crystal & symmetry & system & theory & remark & result \\
\hline
hydroxylated rutile SnO2(110), with 4.7 terminal OH and 4.7 bridging OH per nm² & - & ordered monolayer of the silanetriol C12H28O3Si (O-H* + R-Si(OH)3 → O-Si(OH)2R* + H2O, R = dodecyl) & rev-vdW-DF2 & this kind of calculation missed its lab check; sensitive to the slab's thickness; the silanes aren't cross-linked; at one density or more, includes a rearrangement of the surface & packing density with the lower energy per molecule (3.11 vs. 4.66) 3.11 molecules/nm² \\
InP & - & phosphorus-hydrogen pair (P$_{In}$–H$_{i}$), charge +1, C3v symmetry, local vibrational mode: the 2nd highest of 9 found about its light atoms, a bend or wag of H across its bond to P, 2-fold degenerate & DFT-r2SCAN & further local modes may be missing & fraction of the mode's kinetic energy localized on the defect's H atom 0.98 \\
WC & P$\bar{6}$m2, hexagonal & iridium at an interstitial site (Ir$_{i}$) & optB86b-vdW on r2SCAN geometries & not checked against measurements & solution energy of Ir relative to bulk Ir 11.57 eV \\
theta-Al$_2$O$_3$ & C2/m, monoclinic & fluorine-magnesium pair (F$_{O}$–Mg$_{Al}$), charge -1, spin 1/2, on the O site with 3 Al at a mean 1.83 Å and the Al site with 6 O at a mean 1.93 Å, about C1 symmetry, nucleus: O with 3 Al at 1.77 to 1.80 Å, 1.77 Å from the atom with the most spin & DFT-HSE06 & this charge is never the stable one & isotropic ¹⁷O HFCC -162 MHz; anisotropic ¹⁷O hyperfine coupling constant b (A∥ = a + 2b) -11.9 MHz; oxygen-17 quadrupole coupling constant (QCC) 2.93 MHz; quadrupolar asymmetry parameter η$_Q$ 0.33; net spin within the atom's Voronoi cell 0.090 electrons; s-orbital spin population in the atom's PAW sphere 0.017 electrons \\
β-Ga$_2$O$_3$(010) fluorinated to 2.9 terminal F and 8.7 bridging F per nm² & - & etch step *GaF2 + HCl(g) → *GaF2-Cl + H (on 1 O) (HCl splitting its H-Cl bond), at a site with one Ga that starts bonded to F at 1.75, F at 1.99, O at 1.87, O at 1.87 and O at 2.05 Å, 1.37 nm² cell & transition-state theory on rev-vdW-DF2//r2SCAN+rVV10 & not checked against measurements; the surface is metastable, as it has a lower form & base-10 logarithm of the reaction rate in s⁻¹ per unoccupied site, starting from the gaseous reactant at 1 Torr and 25 °C 4.6; base-10 logarithm of the reaction rate in s⁻¹ per unoccupied site, starting from the gaseous reactant at 1 Torr and 250 °C 3.5; base-10 logarithm of the reaction rate in s⁻¹ per unoccupied site, starting from the gaseous reactant at 1 Torr and 600 °C 3.1; log10 of the elementary-step rate constant in s⁻¹ from the adsorbed state at T = 25 °C 5.3; log10 of the elementary-step rate constant in s⁻¹ from the adsorbed state at T = 250 °C 8.4; log10 of the elementary-step rate constant in s⁻¹ from the adsorbed state at T = 600 °C 10.0 \\
nitrided SiO2 on the polar faces of 4H-SiC & - & C atom (bonded to 4 Si at 1.88 to 1.91 Å; 2.8 Å from the defect's centre; 1.3 Å into the 4H-SiC from the interface at the Si face (0001) of 4H-SiC) at interstitial H (charge 0; spin moment 1 μB; 1.5 Å into the amorphous SiO2 from the interface at the Si face (0001) of 4H-SiC) in a stack & r2SCAN ΔSCF on HSE06 geometries & atoms' shifts narrowly missed their lab check; one small model of the interface; the mean of any spin-split line; includes a wider rearrangement of the stack; atoms move off their sites & C 1s core-level shift relative to the mean binding energy inside defect-free 4H-SiC 0.15 eV \\
a Ga dangling bond (backed by two As and one O) near the interface of Al2O3 on cation-terminated In0.5Ga0.5As(001) & - & 0.5 Å into the In0.5Ga0.5As from interface 2, the lower cation-terminated (001) face of In0.5Ga0.5As against Al2O3, total charge 0, reaction: Ga• + H2S → Ga-SH + H & r2SCAN + harmonic transition-state theory & one path at one site in one model; the released atom ends up bonded, not free; only H's modes are counted; no tunnelling; not checked against measurements & deuterium kinetic isotope effect (k$_H$/k$_D$) on the forward rate constant at 125 °C 3.7; deuterium kinetic isotope effect (k$_H$/k$_D$) on the forward rate constant at 400 °C 2.2 \\
α-cristobalite SiO$_2$(101) at a hydroxyl coverage of 4.9 nm⁻² (one OH per silanol Si) & - & reaction O-H* + SiH3(NEt2) → O-SiH3* + HNEt2 (first ligand exchange), in-plane supercell area of 1.63 nm² & RPBE//r2SCAN+rVV10 & r2SCAN+rVV10 missed its lab check on barriers & activation energy from the adsorbed state 0.45 eV; energy of the transition state with respect to the infinitely separated reactants 0.46 eV; reverse barrier height measured from the adsorbed product state 0.81 eV; maximum rise in energy from any state to a later one on the full reaction and desorption profile 0.46 eV \\
initially bare tetragonal SrTiO3(001), TiO2-ended, after adsorbing 5.0 HF per nm² & - & removal of one surface atom as TiF4(g), 1.21 nm² cell & RPBE//r2SCAN+rVV10 & not checked against measurements; a rebuilt layer, which a real surface needn't reach; an upper bound & energy of removal at the most favourable site found, using surface ligands where any are needed 3.39 eV \\
clean Si(100)-p(2×2) asymmetric-dimer surface after addition of 13.5 F/nm² & - & one impact of a neutral 25 eV H atom, perpendicular incidence, aimed 0.1 Å off the highest Si atom, path 1.30 Å from F (0.8 Å above the top) and 1.50 Å from F (0.6 Å above the top), substrate at 0 K, depths from the host's highest atom, positive downward, negative above & r2SCAN molecular dynamics & the pseudopotentials make the closest collision's repulsion too low; one trajectory, not a mean & increase in potential energy at t = 0.1 fs -0.02 eV; increase in potential energy at t = 1 fs 0.01 eV; increase in potential energy at t = 2 fs 0.29 eV; increase in potential energy at t = 2.9 fs 1.55 eV; increase in potential energy at t = 4 fs 15.80 eV; increase in potential energy at t = 4.5 fs 24.22 eV \\
O-site vacancy in amorphous quaternary In–Ga–Sn–O, In:Ga:Sn = 4:1:1 & - & E$_F$ at the CBM, referenced to ½O$_2$ & HISS & a learned potential made the glass; not checked against measurements; some of its traps are shallow in r2SCAN, and may ionise in a larger cell & formation energy standard deviation among defect sites, charge 0 0.51 eV \\
ZnO & - & substitutional arsenic on the oxygen site (As$_{O}$), net magnetization 2 μB (q = +1), 1 μB (q = 0) & DFT-HSE06 & from an extrapolated curve; such barriers missed their lab check, and real ones can be far lower & classical barrier for electron capture at charge state +1 (configuration-coordinate diagram) 0.12 eV; height of the crossing point above the initial-state minimum in the configuration coordinate diagram, hole capture at q = 0 0.24 eV \\
(Sr, W)-codoped t-HfO$_2$ (P42/nmc) with dopants on 3.12% and 3.12% of cation sites, respectively & - & cell and ions relaxed to zero stress, single Hf$_{30}$SrWO$_{64}$ SQS cell & r2SCAN+rVV10 & not checked against measurements; the tetragonal cell is distorted, and is tetragonal only on average & calculated energy band gap (counting any defect levels) 3.34 eV \\
dissociation of adsorbed NH$_3$ into adsorbed NH$_2$ and H on the Rh(111) surface precovered with 1.9 MeCp ligands per nm² & - & in-plane cell area 1.57 nm² & r2SCAN+rVV10//rev-vdW-DF2 & the same calculation in rev-vdW-DF2 missed its lab check on clean surfaces' barriers; the slab's lower magnetic state isn't used; the clean surface's cell may differ in width & ΔE$_{TS}$ relative to the clean surface (gas-phase reference for both) 0.25 eV \\
Si$_2$Cl$_6$* → 2 SiCl$_3$* over Si-terminated NbSi$_2$(10$\bar{1}$2) bearing 6.5 CH$_3$ per nm² & - & in-plane cell area 1.53 nm² & optB88-vdW//rev-vdW-DF2 & the same calculation in rev-vdW-DF2 missed its lab check on clean surfaces' barriers; the surface itself rearranges; the layer rearranges into a higher form than its reference, and a lower one may exist; may include a further rebuilding of the surface; further bonds break past the saddle & forward activation barrier from the adsorbed reactant 1.72 eV \\
elementary step Si$_3$H$_8$* → SiH$_3$SiHSiH$_3$* + H* on Mo$_3$Si(110) (Si termination) with CO pre-adsorbed at 3.0 per nm² & - & in-plane cell area 1.35 nm² & harmonic transition-state theory on RPBE//rev-vdW-DF2 & an adsorbate has partly split & log10(k$_{rev}$/s⁻¹) at 300 °C, per site at unit coverages 5.6 \\
2H-WS$_2$ & - & carbon-carbon pair (C$_{S}$–C$_{S}$), 2H polytype, at the measured lattice, charge -2, D3h symmetry, atom: one of the defect's two C, with 1 C and 3 W as neighbours & DFT-r2SCAN & - & largest eigenvalue of the on-site force-constant matrix (all other atoms held fixed) 22.7 eV/Å²; on-site IFC (intermediate axis, other atoms fixed) 22.5 eV/Å²; minimum principal value of the onsite force-constant tensor Φ$_{ii}$ (all other atoms clamped) 14.3 eV/Å² \\
O-site vacancy in amorphous quaternary In–Ga–Zn–O, In:Ga:Zn = 2:3:1 & - & averaged over 3 sites with 2 In and 2 Ga around the O site & DFT-HSE06 & a learned potential made the glass; not checked against measurements & lowest single-step vacancy migration energy, charge state +2 0.76 eV \\
gaseous HfCl3(NC4H8) & - & name: trichloro(pyrrolidino)hafnium & binary-encounter-Bethe (BEB) theory on G0W0 levels//ωB97X-D3(BJ) & not checked against measurements & total EI cross section (10 eV) 0.0904 Å²; total EI cross section (12 eV) 0.445 Å²; total EI cross section (15 eV) 3.78 Å²; total EI cross section (20 eV) 10.2 Å²; total EI cross section (30 eV) 19.0 Å²; total EI cross section (50 eV) 25.9 Å² \\
F diffusing along the Rh(111)/TiN(111) CSL interface (N termination) & - & near-coincidence 16:13 cell, rotated through 13.9°, TiN layer under -0.4% and -0.4% in-plane strain & DFT-PBEsol & the same calculation in r2SCAN missed its lab check; an idealized interface & activation energy for migration of the F–vacancy pair on Rh sites along [$\bar{1}$01] 1.96 eV; activation energy for migration of the F–vacancy pair on Rh sites along [1$\bar{2}$1] 1.96 eV \\
adsorbate-free GaP(110) & - & reaction SbH3(g) → SbH2* + H* (dissociative adsorption; SbH2 goes to the Ga atom and H to the P atom) at two bonded surface atoms (bare Ga and bare P), in-plane supercell area of 1.25 nm² & transition-state theory on rev-vdW-DF2//r2SCAN+rVV10 & r2SCAN+rVV10 missed its lab check on barriers & base-10 logarithm of the forward reaction rate (s⁻¹ per vacant site) for the gaseous reactant at 1 Torr and 400 °C -0.1; base-10 logarithm of the forward reaction rate (s⁻¹ per vacant site) for the gaseous reactant at 1 Torr and 550 °C 0.5; base-10 logarithm of the forward reaction rate (s⁻¹ per vacant site) for the gaseous reactant at 1 Torr and 700 °C 0.9; log10 surface reaction rate constant (s⁻¹, from the adsorbed state, 400 °C) 6.1; log10 surface reaction rate constant (s⁻¹, from the adsorbed state, 550 °C) 7.4; log10 surface reaction rate constant (s⁻¹, from the adsorbed state, 700 °C) 8.3 \\
the reaction SiCl3F* → SiCl3* + F* on Si-terminated HfSi(210) (axes b < c < a) & - & - & harmonic transition-state theory on rev-vdW-DF2 & this method missed its lab check on barriers; the path may rise further; only an estimate, as no saddle converged; further bonds break past the saddle & base-10 logarithm of the forward reaction rate constant in s⁻¹ at 200 °C 10.8; base-10 logarithm of the forward reaction rate constant in s⁻¹ at 300 °C 11.1; base-10 logarithm of the forward reaction rate constant in s⁻¹ at 400 °C 11.2; log10(k$_{rev}$/s⁻¹) at 300 °C, per site at unit coverages -5.1; log10 γ at 300 °C, γ = reaction probability per gas-surface collision -0.5 \\
an O vacancy with added H near the interface of SiO2 on Si0.75Ge0.25(001) strained to Si & - & 1.8 Å into the amorphous SiO2 from interface 1 & DFT-r2SCAN & one site in one model; its depth differs with its charge; the same calculation in HSE06 missed its lab check & E(+1/0) − E$_V$, with E$_V$ of Si$_{0.75}$Ge$_{0.25}$ 0.18 eV; E(0/-1) − E$_V$, with E$_V$ of Si$_{0.75}$Ge$_{0.25}$ 0.54 eV \\
Hf–O bond cleavage of the Hf(OH)$_3$–OZr(OH)$_3$ cluster (a doped/mixed HfO$_2$ model) by HF$_2$⁻ in water & - & with 3 extra explicit water molecules and 1 M etchant, route where the new group first attaches to the metal & ωB97M-V/C-PCM//B3LYP-D4 & this method missed its lab check; the change with temperature is unreliable; the metal has fewer neighbors than in many solids, so may react far more easily than its film; the metal may hold too few waters; ωB97M-V's barriers on metals are below measured ones; forms with a further bridge, which can be much lower, were left out & base-10 logarithm of the per-bond Eyring rate in s⁻¹ at 80 °C and an etchant concentration of 1 mol L⁻¹ 5.3 \\
pristine (111) facet of Pt & - & ordered monolayer of the phosphonic acid C11H25O3P (R-PO(OH)2 → RPO3H* + ½ H2, R = undecyl), surface density 4.28 molecules per nm², 2 in each cell & r2SCAN+rVV10 on rev-vdW-DF2 geometries & not checked against measurements & per-molecule reaction energy ΔE$_r$ (from the uncoated surface and gaseous reactant, ΔE$_r$ < 0 favorable) -1.84 eV; surface work function prior to functionalisation 5.84 eV \\
ferroelectric orthorhombic HfO$_2$ & - & lanthanum-tantalum pair (La$_{Hf}$–Ta$_{Hf}$), charge +1, spin 1/2, about C1 symmetry, nucleus: O with 3 Hf at 2.03 to 2.15 Å, 4.54 Å from the atom with the most spin & DFT-HSE06 & a lower, rearranged state exists; the electron may be partly the host's own & principal component of A(¹⁷O) with the smallest absolute value 0.52 MHz; ¹⁷O A-tensor eigenvalue of intermediate magnitude 0.60 MHz; ¹⁷O principal hyperfine coupling constant (largest in magnitude) -10.2 MHz; core spin-polarisation contribution to A$_{iso}$(¹⁷O) 2.93 MHz \\
slab model of the tetragonal Hf$_{0.5}$Zr$_{0.5}$O$_2$ (101) surface (P42/nmc, free-standing, 6 cation layers) & - & indexed on a 3.6 × 3.6 × 5.2 Å cell, Hf and Zr in alternate planes, with 2 H2O taken up on each face, doped with 2 N for O and 1 O vacancy per 45 Å² cell, dopants in the second cation layer at the face with the higher vacuum level before doping & r2SCAN+rVV10 & not checked against measurements; includes a lasting rearrangement of the host & solution energy with NH$_3$ consumed and H$_2$O released 2.651 eV per N \\
the reaction CO* → C* + O* on Al-terminated RuAl(100) precovered with 11.2 CO per nm² & - & 1.07 nm² cell & harmonic transition-state theory on RPBE//rev-vdW-DF2 & the surface itself rearranges & base-10 logarithm of the forward reaction rate constant in s⁻¹ at 200 °C -26.5; base-10 logarithm of the forward reaction rate constant in s⁻¹ at 300 °C -20.4; base-10 logarithm of the forward reaction rate constant in s⁻¹ at 400 °C -16.1; log10 of the reactive sticking coefficient at 300 °C, neglecting site blocking by the layer -34.0 \\
reaction HCOOH* → HCOO* + H* on Ru(0001) precovered with 1.3 hfac per nm² & - & 1.59 nm² cell, hfac: hexafluoroacetylacetonate & harmonic transition-state theory on RPBE//rev-vdW-DF2 & any barrier to entering the layer is left out & log10 of the reactive sticking coefficient at 300 °C, neglecting site blocking by the layer -4.8 \\
ZnInGaO4 & R3m & As on O's site, ordered model, (1 Ga + 3 Zn)-coordinated O site, neutral, 1 unpaired electron & DFT-HSE06 & - & As–Zn interatomic distance (2 closest Zn neighbours) 2.30 Å; stretching force constant between arsenic and each of its 2 nearest zinc atoms 7.7 eV/Å²; minimum arsenic–gallium separation r$_{min}$ 2.32 Å; As–Ga stretching force constant for the nearest Ga atom 10.6 eV/Å²; As–Zn distance (3rd nearest Zn atom) 2.39 Å; As–Zn stretching force constant for the 3rd nearest Zn atom 4.7 eV/Å² \\
amorphous indium zinc oxide with an atomic In:Zn ratio of 1:5 & - & Zn atom (bonded to 4 O; 2.93 Å from the defect) at interstitial H (charge -1; as a hydroxyl; nearest metals Zn at 2.4 Å, Zn at 2.6 Å, Zn at 2.7 Å, Zn at 2.9 Å and Zn at 3.0 Å) & HSE06 on r2SCAN geometries & such values missed their lab check; a learned potential made the glass; it may ionize in a larger cell; metals trap two of the electrons, and in HSE06 such forms are almost never as stable as charge +1 & ⁶⁷Zn NMR quadrupolar coupling parameter C_Q -27.4 MHz \\
orthorhombic Hf0.5Zr0.5O2(100) on amorphous SiO2 & - & O atom (bonded to 3 Si at 1.75 to 1.87 Å; 1.7 Å from the defect's centre; 4.4 Å into the amorphous SiO2 from the interface) at an O vacancy (charge +2; 5.7 Å into the amorphous SiO2 from the interface) in a stack & r2SCAN ΔSCF on HSE06 geometries & atoms' shifts narrowly missed their lab check; one small model of the interface; the alloy is an ordered stand-in; includes a wider rearrangement of the stack; includes this model's interface dipole & O 1s core-level shift from the average line within undefected orthorhombic-phase Hf$_{0.5}$Zr$_{0.5}$O$_2$ 4.41 eV \\